Computed values

[DFT-HSE06] BaAlSnH, (11-20) film, about 11 Å thick (on the ordered crystal's own axes), with I for the outermost H: calculated band gap = 0.80 eV